formula; space group; case; theory; remark; result
ZrTiZnGa; I-4m2; -3.6% biaxial strain in the (001) plane; PBEsol+DMFT; -; "largest lasting magnetic moment of any d shell in the paramagnetic regime 0.288 Bohr magnetons; max. d-shell μ_inst 1.674 Bohr magnetons; ratio of the quasiparticle effective mass to the band mass 1.170"
Ni₆PtPd; Fm-3m; -; PBEsol+DMFT; -; "largest lasting magnetic moment of any d shell in the paramagnetic regime 0.364 Bohr magnetons; max. d-shell μ_inst 1.049 Bohr magnetons; ratio of the quasiparticle effective mass to the band mass 2.245"
Mn₄PtPdNi₂; Cmmm; at 10 GPa; PBEsol+DMFT; -; "largest lasting magnetic moment of any d shell in the paramagnetic regime 2.856 Bohr magnetons; max. d-shell μ_inst 3.209 Bohr magnetons"
Mn₁₄FeCo; P4/mmm; -; PBEsol+DMFT; -; "largest lasting magnetic moment of any d shell in the paramagnetic regime 0.596 Bohr magnetons; max. d-shell μ_inst 2.101 Bohr magnetons; ratio of the quasiparticle effective mass to the band mass 1.732"
CoIr₃; Pm-3m; -1.2% biaxial strain in the (001) plane; PBEsol+DMFT; -; "largest lasting magnetic moment of any d shell in the paramagnetic regime 0.405 Bohr magnetons; max. d-shell μ_inst 1.533 Bohr magnetons; ratio of the quasiparticle effective mass to the band mass 1.220"
pyrite-type manganese ditelluride; -; -; PBEsol+DMFT; -; "largest lasting magnetic moment of any d shell in the paramagnetic regime 4.217 Bohr magnetons; max. d-shell μ_inst 4.275 Bohr magnetons"
cobalt titanate; R-3; -; PBEsol+DMFT; not the ground state; "largest lasting magnetic moment of any d shell in the paramagnetic regime 2.824 Bohr magnetons; max. d-shell μ_inst 2.858 Bohr magnetons"
ordered Zr₀.₇₅Ti₀.₂₅Bi; P3m1; -; PBEsol+DMFT; -; "largest lasting magnetic moment of any d shell in the paramagnetic regime 0.410 Bohr magnetons; max. d-shell μ_inst 1.745 Bohr magnetons; ratio of the quasiparticle effective mass to the band mass 1.175"
PtCo₂Ni₂Al₅; R3m; -; PBEsol+DMFT; -; "largest lasting magnetic moment of any d shell in the paramagnetic regime 0.376 Bohr magnetons; max. d-shell μ_inst 1.355 Bohr magnetons; ratio of the quasiparticle effective mass to the band mass 1.483"
TiFe₂Al; P4/mmm; -; PBEsol+DMFT; -; "largest lasting magnetic moment of any d shell in the paramagnetic regime 0.396 Bohr magnetons; max. d-shell μ_inst 1.698 Bohr magnetons; ratio of the quasiparticle effective mass to the band mass 1.541"
Fe₇Pd₂; P-3m1; -; PBEsol+DMFT; -; "largest lasting magnetic moment of any d shell in the paramagnetic regime 2.420 Bohr magnetons; max. d-shell μ_inst 2.683 Bohr magnetons"
MnHg₃Se₄; P-43m; +1% biaxial strain in the (111) plane; PBEsol+DMFT; -; "largest lasting magnetic moment of any d shell in the paramagnetic regime 4.500 Bohr magnetons; max. d-shell μ_inst 4.545 Bohr magnetons"
NbRu₄Al₃; P4/mmm; -; PBEsol+DMFT; -; "largest lasting magnetic moment of any d shell in the paramagnetic regime 0.060 Bohr magnetons; max. d-shell μ_inst 1.653 Bohr magnetons; ratio of the quasiparticle effective mass to the band mass 1.141"
LiLa₂RuO₆; C2/m; -3.6% biaxial strain in the (001) plane, other dimensions held; PBEsol+DMFT; -; "largest lasting magnetic moment of any d shell in the paramagnetic regime 2.245 Bohr magnetons; max. d-shell μ_inst 2.578 Bohr magnetons"
Pb₂Mn₂STe₃; C2/m; -; PBEsol+DMFT; not the ground state; "largest lasting magnetic moment of any d shell in the paramagnetic regime 4.838 Bohr magnetons; max. d-shell μ_inst 4.855 Bohr magnetons"
Zr6FeSb2; P-62m; -; PBEsol+DMFT; -; "largest lasting magnetic moment of any d shell in the paramagnetic regime 0.414 Bohr magnetons; max. d-shell μ_inst 1.823 Bohr magnetons; ratio of the quasiparticle effective mass to the band mass 1.122"
MnCo₂Pt₅Ni₂; P2/m; -; PBEsol+DMFT; -; "largest lasting magnetic moment of any d shell in the paramagnetic regime 3.717 Bohr magnetons; max. d-shell μ_inst 3.857 Bohr magnetons"
V₃NbAl₂N₂; P3m1; -3% biaxial strain in the (11-20) plane; PBEsol+DMFT; -; "largest lasting magnetic moment of any d shell in the paramagnetic regime 0.294 Bohr magnetons; max. d-shell μ_inst 1.863 Bohr magnetons; ratio of the quasiparticle effective mass to the band mass 1.299"
Sc3Ti5P8; R-3m; -; PBEsol+DMFT; -; "largest lasting magnetic moment of any d shell in the paramagnetic regime 0.178 Bohr magnetons; max. d-shell μ_inst 1.592 Bohr magnetons; ratio of the quasiparticle effective mass to the band mass 1.188"
La2Pd3ZnSb4; P-4m2; on the lattice of La2Ni3ZnSb4; PBEsol+DMFT; -; "largest lasting magnetic moment of any d shell in the paramagnetic regime 0.000 Bohr magnetons; max. d-shell μ_inst 0.698 Bohr magnetons; ratio of the quasiparticle effective mass to the band mass 1.004"
HfFeRhIn; F-43m; on the lattice of HfFeRhAl; PBEsol+DMFT; -; "largest lasting magnetic moment of any d shell in the paramagnetic regime 0.159 Bohr magnetons; max. d-shell μ_inst 1.663 Bohr magnetons; ratio of the quasiparticle effective mass to the band mass 1.413"
MgLa₂CrO₆; R-3; +0.8% biaxial strain in the (0001) plane; PBEsol+DMFT; -; "largest lasting magnetic moment of any d shell in the paramagnetic regime 1.950 Bohr magnetons; max. d-shell μ_inst 2.288 Bohr magnetons"
WIrCo₂; Cmcm; +1.6% biaxial strain in the (010) plane, other dimensions held; PBEsol+DMFT; -; "largest lasting magnetic moment of any d shell in the paramagnetic regime 0.294 Bohr magnetons; max. d-shell μ_inst 1.483 Bohr magnetons; ratio of the quasiparticle effective mass to the band mass 1.478"
Ca₃RuS₆; R-3c; -; PBEsol+DMFT; -; "largest lasting magnetic moment of any d shell in the paramagnetic regime 0.286 Bohr magnetons; max. d-shell μ_inst 1.533 Bohr magnetons; ratio of the quasiparticle effective mass to the band mass 1.123"